compound; symmetry; case; method; remark; result; expt.
ordered ZnTe0.5Se0.5; P-4m2, no. 115; -; PBE+U; -; enthalpy of mixing ΔH_mix from the F-43m end members ZnSe and ZnTe 22.04 meV/atom; -
HfZr3N4; Pm-3m; -; GGA-PBEsol; -; bulk modulus B 276 GPa; -
Hf3Zr2N5; C2/m; (100) surface, 4.7 Å film; GGA-PBE; -; surface energy per unit area 2.45 J m⁻²; -
L10 NiFe; P4/mmm; (110) surface, 7.0 Å film; PET-OMat-S (machine-learned potential); -; surface energy per unit area 2.49 J m⁻²; -
PtPd2NiSi2; P-4m2, no. 115; Ag at the Pt position, 1 out of 4; BLYP; -; N(E) within ~0.4 eV of EF 0.459 states/eV per atom; -
GeSiO4; P21/c; (010) surface, 6.5 Å film; HSE06@PBE; -; calculated band gap 4.84 eV; -
InAl4P3As2; Cm; neutral Al-on-As antisite (site 1 of 2), 30-atom cell; SCAN; doubtful: the moment doesn't fit the electron count, so bands are partly filled on this k-mesh; "total spin magnetic moment of the cell 1.545 μB; highest spin magnetic moment among all atomic sites 0.136 μB"; -
ZnAl2Se4; I-4; neutral Al vacancy (site 1 of 2), 35-atom cell; GGA-PBEsol; -; "total spin magnetic moment of the cell 1 μB; highest spin magnetic moment among all atomic sites 0.405 μB"; -
CaZnCu4; Cmmm; -; vdW-DF-cx; -; atomic volume 15.1 Å³/atom; -
zinc-blende carborundum; -; -; MS2; -; "calculated largest spacing between adjacent energy levels near the Fermi level 1.656 eV; calculated E_LUMO − E_HOMO 1.656 eV"; band gap = 2.4 eV (beta)
MgZn3S2Se2(11-20); P3m1, no. 156; 4.0 Å slab; PBEsol+D3(BJ); -; VBM depth below vacuum 6.29 eV; -
WZrMo2Se8; Pmm2, no. 25; -; GFN1-xTB (tight binding); doubtful: it relaxed to a cell whose proportions differ from the given one's by over 8%; bulk modulus B 45 GPa; -